RbNa₂AuO₂ in Pnnm, for T = 300 K
functional: DFT (r2SCAN)
third-order anharmonic force in classically sampled thermal configurations as a percent of the harmonic force: 25
4ph percentage of the scattering rate of heat-carrying modes: 15
100 × κC/(κP + κC): 9